Computed values

formula, symmetry, system, theory, remark, result
Mg5AgSn4, P4/mmm, -, r2SCAN, -, D(E) averaged from about 0.2 eV below to about 0.2 eV above EF 0.371 states/eV per atom
BaCa2LaNi, P4/mmm, "neutral lanthanum antisite on the barium site (LaBa), 30-atom cell", r2SCAN, -, D(E) averaged from about 0.4 eV below to about 0.4 eV above EF 0.920 states/eV per atom
Ta4CoSi, P4/mcc, "neutral He interstitial, 24-atom cell", HSE06, -, D(E) averaged from about 0.4 eV below to about 0.4 eV above EF 0.466 states/eV per atom
lanthanum(III) tungstate, C2/c, "copper substituting for tungsten (CuW) (4-fold site), 1 in 6", r2SCAN+rVV10, -, total magnetization of the cell 1 μB; maximum site-projected spin moment 0.625 μB
LaAg3Sb2, P-3m1, "neutral antimony antisite on the silver site (SbAg) (6-fold site), 36-atom cell, from the pure elements", LDA, doubtful: it includes the strain energy of another functional's geometry, ΔEf 1.10 eV
ordered Hg0.5Zn0.5Se(100), Pna2_1, 10.7 Å film, HLE16, -, EA 5.41 eV
HfZr3VN5(110), I4mm, 6.7 Å film, PBEsol+DMFT, not the ground state, highest long-lived on-site d-electron moment in the paramagnetic (PM) phase 1.592 μB; largest instantaneous d-electron local moment 2.272 μB
Al4Hf2ZrC6, R3m, "nitrogen substituting for carbon (NC) (site 2 of 6), 1 in 24", r2SCAN, -, D(E) averaged from about 0.4 eV below to about 0.4 eV above EF 0.093 states/eV per atom
CoAl6Si2, P31m, -, PBEsol, -, D(E) averaged from about 0.4 eV below to about 0.4 eV above EF 0.264 states/eV per atom
PdNiIn2, Fm-3m, -, PBEsol, -, D(E) averaged from about 0.2 eV below to about 0.2 eV above EF 0.394 states/eV per atom; avg. Fermi velocity vF 8.801 10⁵ m/s; shear modulus (VRH average) 33.94 GPa; E_VRH 94.09 GPa; elastic constant C11 157.5 GPa; elastic constant C12 127.5 GPa
AgCuGa2Te2Se2, C2, -, SevenNet-0 (machine-learned potential), -, elastic Debye temperature θD 165.4 K
Ta3WMo4, P4/mmm, "neutral vacancy on the tantalum sublattice (VTa) (site 1 of 2), 32-atom cell, from the pure elements", r2SCAN-L, doubtful: it includes the strain energy of another functional's geometry, ΔEf 4.75 eV
TiTaNbIr(110), F-43m, 13.4 Å film, MS-B86bl, -, WF 4.27 eV
Co2AgAl(11-20), P-6m2, 4.0 Å film, r2SCAN, -, ⟨dNN⟩ 2.467 Å; extent of the slab's atomic coordinates along the surface normal 2.903 Å; minimum interatomic distance 2.261 Å
RbScO2(110), I-42d, 10.5 Å film, r2SCAN, -, ionization potential (IP) 4.48 eV
Y2CrMnO6(010), P2_1/c, 5.6 Å film, PBEsol, not the ground state, magnetization M 0.70 Bohr magnetons per atom